First-principles data

We ran DFT-r2SCAN on Ac2CdAs2P2 [P21] and found that its mass per unit volume is 6.82 g/cm3, its formation energy with respect to competing phases is 67 meV atom⁻¹ and its cohesion energy is 3.99 eV per atom.
When MgCrN2 [P63/mmc] is calculated with DFT-r2SCAN, the mass per unit volume is 5.00 g/cm3, the formation energy with respect to competing phases is 54 meV atom⁻¹ and the cohesion energy is 4.51 eV per atom.
When Nd28C2O41 [P3] is calculated with DFT-r2SCAN, the mass per unit volume is 7.08 g/cm3 and the formation energy with respect to competing phases is 46 meV atom⁻¹.
We ran r2SCAN+rVV10 on GaAl2As3 [P3m1] and found that its mass per unit volume is 4.26 g/cm3, its formation energy with respect to competing phases is 1 meV atom⁻¹ and its cohesion energy is 3.83 eV per atom.